The Se_S× defect (site 1 of 3) in Hg2Zn3S3Se2 [R3m] (40-atom supercell) was studied in PBEsol, where its calculated highest occupied to lowest unoccupied eigenvalue gap equals 0.000 eV.

The Re_Y defect in YVO4 (yttrium vanadate) [I4_1/amd] (substituted fraction x = 1/8) was studied in HSE06, where its calculated highest occupied to lowest unoccupied eigenvalue gap equals 2.404 eV, its total spin moment per cell equals 4 μB and its maximum local spin moment equals 1.699 μB.

Within r2SCAN+rVV10, Sb substituting for Ge (site 2 of 2) in Co2GeSi [R3] (1 in 8) is found to have a calculated highest occupied to lowest unoccupied eigenvalue gap of 0.000 eV.

The Al_W defect in α-tungstia [P4/ncc] (substituted fraction x = 1/8) was studied in PBEsol (remark: doubtful: the cell isn't fully relaxed), where its calculated highest occupied to lowest unoccupied eigenvalue gap equals 0.000 eV.

The Ag_Sn defect in rutile tin(IV) oxide (substituted fraction x = 1/8) was studied in HSE06, where its calculated highest occupied to lowest unoccupied eigenvalue gap equals 0.000 eV.

In7P4Sb3 [P1] was studied in vdW-DF-cx, where its calculated highest occupied to lowest unoccupied eigenvalue gap equals 0.000 eV.

Within RS-DDH, the Fe_Mn defect in Li2MnSiO4 (dilithium manganese silicate) [Pmn2_1] (substituted fraction x = 1/4) is found to have a calculated highest occupied to lowest unoccupied eigenvalue gap of 4.818 eV, a total spin moment per cell of 19 μB and a maximum local spin moment of 4.297 μB.

The Sn_Sb defect (site 2 of 4) in In2Al3PSb4 [Imm2] (substituted fraction x = 1/20) was studied in optB88-vdW, where its calculated highest occupied to lowest unoccupied eigenvalue gap equals 0.000 eV.

Within HSE06, the As_i× defect in In2Ga5PAs6 [R3m] (42-atom supercell) is found to have a calculated highest occupied to lowest unoccupied eigenvalue gap of 0.000 eV.

Within HISS, the W_i× defect in VNbW2O10 [P4mm] (28-atom supercell) is found to have a calculated highest occupied to lowest unoccupied eigenvalue gap of 1.208 eV, a total spin moment per cell of 2 μB and a maximum local spin moment of 0.780 μB.

Within r2SCAN, the Mo_V defect in MnBiVO5 [P-1] (substituted fraction x = 1/4) is found to have a calculated highest occupied to lowest unoccupied eigenvalue gap of 0.508 eV.

Within PBEsol, LiAg2SbS4 [I-4] is found to have a calculated highest occupied to lowest unoccupied eigenvalue gap of 0.612 eV.